{"compound": "La2Ni3P4", "space_group": "P-4m2", "method": "r2SCAN meta-GGA", "remark": "metallic, and in good metals electrons carry most of the heat", "electron thermal conductivity ke at room temperature (WF law) [W m⁻¹ K⁻¹]": 15, "B/G": 1.63, "longitudinal acoustic velocity [km s⁻¹]": 5.99, "shear-wave speed cs [km s⁻¹]": 3.48, "average sound velocity [km s⁻¹]": 3.86, "ΘD [K]": 450, "amorphous limit of the lattice thermal conductivity [W m⁻¹ K⁻¹]": 1.1}
{"compound": "scandium tin oxide Sc₄SnO", "space_group": "C2/c", "method": "r2SCAN meta-GGA", "R at λ = 450 nm [%]": 45, "R at λ = 550 nm [%]": 46, "R at λ = 633 nm [%]": 48, "R at λ = 650 nm [%]": 48}
{"compound": "HfGeF₆", "space_group": "Fm3̄m", "method": "HSE06 hybrid DFT", "calculated minimum vertical gap between the valence and conduction bands [eV]": 6.22, "calculated band gap in the presence of spin-orbit coupling [eV]": 6.18, "calculated Eg^dir (with SOC) [eV]": 6.18}
{"compound": "V14MoAu", "space_group": "P4/mmm", "method": "r2SCAN meta-GGA", "V 3d projected DOS at the Fermi level (states/eV per V atom)": 0.90, "Mo 4d projected DOS at the Fermi level (states/eV per Mo atom)": 0.37, "Au 5d projected DOS at the Fermi level (states/eV per Au atom)": 0.082}
{"compound": "RaFe₂(P₂O₇)₂", "space_group": "P1̄", "method": "r2SCAN+U", "AFM ordering temperature (TN) [K]": 25, "magnetic transition temperature from mean-field theory (MFT) [K]": 42, "ΘCW [K]": -55, "energy span of the magnon dispersion [meV]": 4.9, "max. magnon speed [km s⁻¹]": 3.0, "lowest magnon propagation speed [km s⁻¹]": 0.78}
{"compound": "Cs₂Y₆N₂Te₇", "space_group": "C2/m", "method": "r2SCAN+rVV10", "shortest Y–N bond length [angstrom]": 2.15, "shortest Y–Te bond length [angstrom]": 3.03, "shortest Cs–Te bond length [angstrom]": 3.81}
{"compound": "IrZn₄Ga intermetallic", "space_group": "C2/c", "method": "r2SCAN meta-GGA", "absorptive part ε2 of the interband dielectric function averaged from 800 to 2500 nm": 37}
{"compound": "Ba2YCr3O7", "space_group": "Pmmm", "method": "r2SCAN+U", "atomic volume [Å^3/atom]": 13.5}
{"compound": "zinc scandium indium fluoride ZnScInF₆", "space_group": "P312", "method": "r2SCAN meta-GGA", "B/G": 3.12, "longitudinal acoustic velocity [km s⁻¹]": 3.73, "shear-wave speed cs [km s⁻¹]": 1.77, "average sound velocity [km s⁻¹]": 1.99, "ΘD [K]": 231, "amorphous limit of the lattice thermal conductivity [W m⁻¹ K⁻¹]": 0.62}
{"compound": "barium tantalum molybdenum nitride Ba₂TaMoN₅", "space_group": "Cmc2₁", "method": "HSE06 hybrid DFT", "calculated bandgap energy [eV]": 2.38}
{"compound": "FeNi₄Pt intermetallic", "space_group": "C2/m", "method": "r2SCAN meta-GGA", "density of states at the Fermi level [per eV per atom]": 0.59}
{"compound": "CaMg5Ga2", "space_group": "Immm", "method": "r2SCAN meta-GGA", "bulk elastic modulus [GPa]": 43}